Computed values

tetragonal ordered ZnSe<sub>0.5</sub>Te<sub>0.5</sub> (P-4m2, tetragonal), +1.5% strain applied along the [001] axis | r2SCAN meta-GGA | strain averaged over the two transverse directions -0.549 %